DFT results

## HfVInN (P-3m1), on the lattice of HfTiInN
r²SCAN results
electron-phonon resistivity at 300 K: 67.3 micro-ohm cm

## NiRu2 (P-3m1)
r²SCAN results
electron-phonon resistivity at 300 K: 15.9 micro-ohm cm

## SnNi2Pd (P4/mmm)
GGA-PBEsol results
remark: doubtful
electron-phonon resistivity at 300 K: 38.0 micro-ohm cm

## AgCu2 (Immm)
GGA-PBEsol results
electron-phonon resistivity at 300 K: 2.3 micro-ohm cm

## AgNiY (Cmcm), at the lattice parameters of YPtAg
r²SCAN results
electron-phonon resistivity at 300 K: 25.7 micro-ohm cm

## AuHf4GeN2 (P-6m2)
GGA-PBEsol results
electron-phonon resistivity at 300 K: 31.3 micro-ohm cm

## AlMo3W3Ta (R3), at the lattice parameters of TaNb3Mo3Al
GGA-PBEsol results
electron-phonon resistivity at 300 K: 57.2 micro-ohm cm

## Ti3NbC4 (Pmmm)
GGA-PBEsol results
electron-phonon resistivity at 300 K: 16.0 micro-ohm cm

## Al3Cu2Y (P6/mmm)
GGA-PBEsol results
electron-phonon resistivity at 300 K: 17.3 micro-ohm cm

## AlCuAg2 (Imm2), at the lattice parameters of Ag2CuIn
GGA-PBEsol results
electron-phonon resistivity at 300 K: 9.2 micro-ohm cm

## Pd4NbTa (Pmmm)
r²SCAN results
electron-phonon resistivity at 300 K: 15.4 micro-ohm cm

## NbTa4HfC6 (P3m1)
GGA-PBEsol results
electron-phonon resistivity at 300 K: 21.9 micro-ohm cm

## RuYSi (P4/nmm)
GGA-PBEsol results
electron-phonon resistivity at 300 K: 39.6 micro-ohm cm

## InCuNi2 (P4/mmm)
GGA-PBEsol results
electron-phonon resistivity at 300 K: 7.5 micro-ohm cm

## SnAlHf4C2 (P-6m2)
GGA-PBEsol results
electron-phonon resistivity at 300 K: 16.4 micro-ohm cm

## Ti2Si (P-62m)
r²SCAN results
electron-phonon resistivity at 300 K: 27.9 micro-ohm cm